Computed values

HfTa3C2As2(11-20) surface (#156), film 5.0 angstroms in thickness; HSE06; E_vac − EF 4.2 eV
Heusler TiPd2Al(110) surface (#225), film 19.7 angstroms in thickness; optB86b-vdW; E_vac − EF 4.4 eV
TiCoNi4Al4(010) surface (#8), film 6.1 angstroms in thickness; r2SCAN; E_vac − EF 4.7 eV
ordered Mg0.8Zn0.2In(110) surface (#123), film 6.7 angstroms in thickness; r2SCAN+SOC; E_vac − EF 4.0 eV
AuAl (P4/nmm), (101) surface, 8.8 Å film; LDA; E_vac − EF 4.5 eV
Sc3ZnAl3Ge2 (P-62m), (10-10) surface, 11.7 Å film; r2SCAN; E_vac − EF 3.4 eV
WCr, (001) film, about 12 Å thick, with Mo for the outermost W; PBEsol; E_vac − EF 4.1 eV
Sc5SeS5(010) surface (#2), film 16.4 angstroms in thickness; rVV10; E_vac − EF 3.7 eV
Au2Ag (Pnma), (100) surface, 5.8 Å film; r2SCAN (remark: doubtful: the k-mesh, or the interpolation on it, may be too coarse); E_vac − EF 4.6 eV
TiPtPdAu(100) surface (#119), film 5.9 angstroms in thickness; mBEEF; E_vac − EF 4.8 eV
Ni2AgAl3(11-20) surface (#156), film 6.9 angstroms in thickness; PBEsol; E_vac − EF 4.3 eV
TiTaCo2(110) surface (#123), film 6.0 angstroms in thickness; r2SCAN; E_vac − EF 4.3 eV